Simulation summary

## wurtzite gallium nitride, Ir at an interstitial site, charge +2, spin 1/2, about Cs symmetry, nucleus: Ir with 3 N at 1.74 to 2.18 Å and 4 Ga at 2.33 to 2.73 Å, part of the defect and with the most spin
r2SCAN on HSE06 geometries results
remark: transition-metal guests' couplings missed their lab check; this charge is never the stable one; the orbital term is left out, and may be large; the isotropic part lacks core polarization; in a test radical the isotropic part was over 25% off the all-electron value
anisotropic ¹⁹³Ir hyperfine constant b (A∥ = a + 2b): -16.1 MHz